Simulation summary

crystal; system; method; remark; result
MgZnO2 in space group Pmc2₁ doped to 1.3×10²¹ cm⁻³ with Nb on the Mg sublattice (6.25% of sites); ordered alloy, periodic array of neutral dopants, at the undoped r2SCAN lattice, no spin-orbit coupling; TASK on r²SCAN geometries; not checked against measurements; Fermi level above the conduction band edge (undoped host with as many electrons in jellium) 1.032 eV
Te-doped InGaZnO4 (R3m, 11.1% of In sites substituted, 1.4×10²¹ cm⁻³); crystal with Ga and Zn in separate layers, periodic array of neutral dopants, at the undoped r2SCAN lattice, site symmetry m, no spin-orbit coupling; r2SCAN meta-GGA; "not checked against measurements; another form is close in energy, and other methods may prefer it"; Fermi level above the conduction band edge 1.006 eV
hexagonal SiC (4H, P6₃mc) containing 7.6×10²⁰ Bi atoms/cm³ in place of 1.56% of the C atoms; periodic array of neutral dopants, site beside 4 Si (hexagonal), at the undoped r2SCAN lattice, site symmetry 3m, no spin-orbit coupling; HSE06 on r²SCAN geometries; "not checked against measurements; another form is close in energy, and other methods may prefer it; the Fermi level is uncertain"; Fermi level above the conduction band edge 0.297 eV
MgZnO2 in space group Pmc2₁ doped to 2.6×10²¹ cm⁻³ with Ga on the Zn sublattice (12.5% of sites); ordered alloy, periodic array of neutral dopants, at the undoped r2SCAN lattice, no spin-orbit coupling; LAK on r²SCAN geometries; not checked against measurements; "Fermi level above the conduction band edge (undoped host with as many electrons in rigid bands) 1.553 eV; density of states at the Fermi level (undoped host with as many electrons in rigid bands) 3.4e+21 per eV per cm³"
wurtzite CdSe (P6₃mc) in which 1.39% of the Se sites hold I, a dopant density of 2.4×10²⁰ cm⁻³; periodic array of neutral dopants, at the undoped r2SCAN+rVV10 lattice, no spin-orbit coupling; LAK on r²SCAN geometries; not checked against measurements; "Fermi level above the conduction band edge (undoped host with as many electrons in rigid bands) 0.740 eV; density of states at the Fermi level (undoped host with as many electrons in rigid bands) 6.9e+20 per eV per cm³"
SnO2 (P42/mnm) doped on the O site at an atomic ratio I/(I+O) of 3.12% (1.7×10²¹ cm⁻³); periodic array of neutral dopants, at the undoped r2SCAN lattice, site symmetry m, no spin-orbit coupling; r2SCAN meta-GGA; "not checked against measurements; the host is distorted throughout the cell; another form is close in energy, and other methods may prefer it"; Fermi level above the conduction band edge (undoped host with as many electrons in jellium) 1.587 eV
CdTe (F-43m) with Al on 3.12% of the Cd sites (4.5×10²⁰ cm⁻³); periodic array of neutral dopants, at the undoped r2SCAN+rVV10 lattice, no spin-orbit coupling; r2SCAN meta-GGA; "not checked against measurements; the sampled k-points may miss some valleys"; Fermi level above the conduction band edge (undoped host with as many electrons in jellium) 1.006 eV
Si-doped MgZnO2 (Pmc2₁) with 3.12% of the Mg sites replaced by Si (6.6×10²⁰ cm⁻³); ordered alloy, periodic array of neutral dopants, at the undoped r2SCAN lattice, no spin-orbit coupling; TASK on r²SCAN geometries; not checked against measurements; Fermi level above the conduction band edge (undoped host with as many electrons in jellium) 1.033 eV
MgZnO2 (Pmc21) with Hf on 6.25% of the Mg sites (1.3×10²¹ cm⁻³); ordered alloy, periodic array of neutral dopants, at the undoped r2SCAN lattice, no spin-orbit coupling; TASK on r²SCAN geometries; not checked against measurements; Fermi level above the conduction band edge (undoped host with as many electrons in jellium) 1.512 eV
R3m InGaZnO4 with F substituted for 1% of the O atoms (4.9×10²⁰ cm⁻³); crystal with Ga and Zn in separate layers, periodic array of neutral dopants, site beside 1 Ga and 3 Zn, at the undoped r2SCAN lattice, site symmetry 3m, no spin-orbit coupling; r2SCAN meta-GGA; "not checked against measurements; another form is close in energy, and other methods may prefer it"; Fermi level above the conduction band edge (undoped host with as many electrons in jellium) 0.789 eV
MoSe2 (2H polytype, P63/mmc) containing 6.7×10²⁰ Cl atoms per cm³ on 2.08% of its Se lattice sites; bulk layered crystal, periodic array of neutral dopants, at the undoped r2SCAN+rVV10 lattice, site symmetry 3m, no spin-orbit coupling; HSE06 on r²SCAN+rVV10 geometries; "not checked against measurements; another form is close in energy, and other methods may prefer it"; "Fermi level above the conduction band edge (undoped host with as many electrons in rigid bands) 0.142 eV; density of states at the Fermi level (undoped host with as many electrons in rigid bands) 7.4e+21 per eV per cm³"
anatase TiO2:Ta (I41/amd) with Ta_Ti on 6.25% of Ti sites, 1.8×10²¹ cm⁻³; periodic array of neutral dopants, at the undoped r2SCAN lattice, no spin-orbit coupling; r2SCAN meta-GGA; not checked against measurements; "Fermi level above the conduction band edge (undoped host with as many electrons in rigid bands) 0.449 eV; density of states at the Fermi level (undoped host with as many electrons in rigid bands) 8.6e+21 per eV per cm³"
2H-phase WSe2 (P63/mmc) with 6.25% substitution of Br for Se (dopant density 2.0×10²¹ cm⁻³); bulk layered crystal, periodic array of neutral dopants, at the undoped r2SCAN+rVV10 lattice, no spin-orbit coupling; TASK on r²SCAN+rVV10 geometries; not checked against measurements; "Fermi level above the conduction band edge (undoped host with as many electrons in rigid bands) 0.233 eV; density of states at the Fermi level (undoped host with as many electrons in rigid bands) 1.5e+22 per eV per cm³"
rutile GeO2:F (P42/mnm) with F_O on 2.08% of O sites, 1.5×10²¹ cm⁻³; periodic array of neutral dopants, at the undoped r2SCAN lattice, no spin-orbit coupling; r2SCAN meta-GGA; not checked against measurements; Fermi level above the conduction band edge (undoped host with as many electrons in jellium) 1.288 eV
MgZnO2 in space group Pmc2₁ doped to 2.6×10²¹ cm⁻³ with In on the Mg sublattice (12.5% of sites); ordered alloy, periodic array of neutral dopants, at the undoped r2SCAN lattice, no spin-orbit coupling; HSE06 on r²SCAN geometries; "not checked against measurements; the Fermi level is uncertain"; Fermi level above the conduction band edge 1.491 eV
ZnO (P63mc) with P on 2.78% of the Zn sites (1.2×10²¹ cm⁻³); periodic array of neutral dopants, at the undoped r2SCAN lattice, site symmetry m, no spin-orbit coupling; HSE06 on r²SCAN geometries; "not checked against measurements; another form is close in energy, and other methods may prefer it"; Fermi level above the conduction band edge 1.012 eV
Zn2SnO4 (P4122) with Ce on 12.5% of the Zn sites (3.1×10²¹ cm⁻³); periodic array of neutral dopants, site beside 4 O, at the undoped r2SCAN lattice, no spin-orbit coupling; r2SCAN meta-GGA; not checked against measurements; Fermi level above the conduction band edge 1.783 eV
Zn2SnO4 (P4122) with a 3.12% W fraction on the Zn sublattice (7.7×10²⁰ cm⁻³); periodic array of neutral dopants, site beside 6 O, at the undoped r2SCAN lattice, site symmetry 2, no spin-orbit coupling; r2SCAN meta-GGA; not checked against measurements; Fermi level above the conduction band edge 0.978 eV
Sn-doped InN (P63mc, 1.39% of In sites substituted, 4.5×10²⁰ cm⁻³); periodic array of neutral dopants, at the undoped r2SCAN lattice, no spin-orbit coupling; LAK on r²SCAN geometries; not checked against measurements; "Fermi level above the conduction band edge (undoped host with as many electrons in rigid bands) 1.178 eV; density of states at the Fermi level (undoped host with as many electrons in rigid bands) 1e+21 per eV per cm³"
SnO2:As (P42/mnm, 2.08% of Sn sites, [As] = 5.7×10²⁰ cm⁻³); periodic array of neutral dopants, at the undoped r2SCAN lattice, no spin-orbit coupling; TASK on r²SCAN geometries; not checked against measurements; Fermi level above the conduction band edge 0.759 eV
2H-phase MoS2 (P63/mmc) with 6.25% substitution of I for S (dopant density 2.3×10²¹ cm⁻³); bulk layered crystal, periodic array of neutral dopants, at the undoped r2SCAN+rVV10 lattice, no spin-orbit coupling; HSE06 on r²SCAN+rVV10 geometries; not checked against measurements; Fermi level above the conduction band edge (undoped host with as many electrons in jellium) 0.184 eV
ZnO (P63mc) with V on 6.25% of the Zn sites (2.6×10²¹ cm⁻³); periodic array of neutral dopants, at the undoped r2SCAN lattice, no spin-orbit coupling; r2SCAN meta-GGA; not checked against measurements; "Fermi level above the conduction band edge (undoped host with as many electrons in rigid bands) 1.769 eV; density of states at the Fermi level (undoped host with as many electrons in rigid bands) 3.3e+21 per eV per cm³"
BAs (F-43m) with Si on 1.56% of the B sites (5.7×10²⁰ cm⁻³); periodic array of neutral dopants, at the undoped r2SCAN lattice, no spin-orbit coupling; TASK on r²SCAN geometries; not checked against measurements; Fermi level above the conduction band edge 0.198 eV
bulk InSb (F-43m) in which 1.56% of the antimony sites are occupied by selenium (impurity density 2.3×10²⁰ cm⁻³); periodic array of neutral dopants, at the undoped r2SCAN+rVV10 lattice, no spin-orbit coupling; r2SCAN meta-GGA; "not checked against measurements; the sampled k-points may miss some valleys"; Fermi level above the conduction band edge (undoped host with as many electrons in jellium) 0.841 eV
Zn2SnO4 (P4122) with a 3.12% Hf fraction on the Zn sublattice (7.7×10²⁰ cm⁻³); periodic array of neutral dopants, site beside 6 O, at the undoped r2SCAN lattice, no spin-orbit coupling; r2SCAN meta-GGA; not checked against measurements; Fermi level above the conduction band edge (undoped host with as many electrons in jellium) 1.388 eV
cubic SrTiO3 (Pm-3m) doped with F on 4.17% of the O sites (2.1×10²¹ cm⁻³); periodic array of neutral dopants, at the undoped r2SCAN lattice, no spin-orbit coupling; LAK on r²SCAN geometries; "not checked against measurements; forms that distort the whole host were lower"; Fermi level above the conduction band edge 0.201 eV
Sb-doped InGaZnO4 (R3m, 25% of Zn sites substituted, 3.1×10²¹ cm⁻³); crystal with Ga and Zn in separate layers, periodic array of neutral dopants, at the undoped r2SCAN lattice, site symmetry 1, no spin-orbit coupling; HSE06 on r²SCAN geometries; "not checked against measurements; the host is distorted throughout the cell; another form is close in energy, and other methods may prefer it; the Fermi level is uncertain"; Fermi level above the conduction band edge 1.395 eV
bulk ZnSe (F-43m) in which 3.12% of the zinc sites are occupied by aluminum (impurity density 6.9×10²⁰ cm⁻³); periodic array of neutral dopants, at the undoped r2SCAN lattice, no spin-orbit coupling; LAK on r²SCAN geometries; "not checked against measurements; the sampled k-points may miss some valleys"; Fermi level above the conduction band edge 1.060 eV
cubic BN (F-43m) doped with S on 1.56% of the N sites (1.3×10²¹ cm⁻³); periodic array of neutral dopants, at the undoped r2SCAN lattice, no spin-orbit coupling; LAK on r²SCAN geometries; not checked against measurements; "Fermi level above the conduction band edge (undoped host with as many electrons in rigid bands) 0.467 eV; density of states at the Fermi level (undoped host with as many electrons in rigid bands) 4.5e+21 per eV per cm³"
Zn2SnO4 (P4122) with Ta on 6.25% of the Sn sites (7.7×10²⁰ cm⁻³); periodic array of neutral dopants, at the undoped r2SCAN lattice, no spin-orbit coupling; LAK on r²SCAN geometries; not checked against measurements; Fermi level above the conduction band edge (undoped host with as many electrons in jellium) 0.947 eV
AlP:S (F-43m, [S] = 1.5×10²¹ cm⁻³, 6.25% of the P sublattice); periodic array of neutral dopants, at the undoped r2SCAN lattice, no spin-orbit coupling; LAK on r²SCAN geometries; not checked against measurements; "Fermi level above the conduction band edge (undoped host with as many electrons in rigid bands) 0.477 eV; density of states at the Fermi level (undoped host with as many electrons in rigid bands) 5.8e+21 per eV per cm³"
bulk ZnSe (F-43m) in which 1.56% of the selenium sites are occupied by bromine (impurity density 3.4×10²⁰ cm⁻³); periodic array of neutral dopants, at the undoped r2SCAN lattice, no spin-orbit coupling; LAK on r²SCAN geometries; not checked against measurements; "Fermi level above the conduction band edge (undoped host with as many electrons in rigid bands) 0.802 eV; density of states at the Fermi level (undoped host with as many electrons in rigid bands) 9.2e+20 per eV per cm³"